an isolated pair of neutral F and Hf atoms, lowest electronic state found, spin-unrestricted / scalar-relativistic MP2 (remark: unlike r2SCAN's) / net number of unpaired spins (0.8 Å apart) 3
gaseous IrCp(py), name: (cyclopentadienyl)(pyridine)iridium / r2SCAN-D4//ωB97X-D3(BJ) (remark: not checked against measurements; the ion is at best metastable) / anion vertical detachment energy (the anion is rearranged) 1.47 eV
monoclinic InGaZnO4 (indium gallium zinc oxide) in P2/m, O_i–H_i center, Ga and Zn ordered in rows, charge 0, spin 1/2, about C1 symmetry, nucleus: Ga with 5 O at 1.84 to 2.17 Å, 3.58 Å from the atom with the most spin / r2SCAN on HSE06 geometries (remark: this charge is never the stable one; the isotropic part lacks core polarization; in a test radical the isotropic part was over 25% off the all-electron value) / isotropic ⁶⁹Ga hyperfine coupling a -22.8 MHz / axial ⁶⁹Ga hyperfine coupling b (A∥ = a + 2b) 2.27 MHz
otherwise Cl-covered Si(001)-2×1, reaction SiH2(g) → SiH2* (addition to dangling bonds; the Si atom bridges the two sites) at the two atoms of one dimer (bare Ge and bare Ge), 2.36 nm² cell / HSE06-D3(BJ)//r2SCAN+rVV10 (remark: not checked against measurements; a structure isn't fully relaxed) / reaction energy (from the separated reactants to the product) -3.51 eV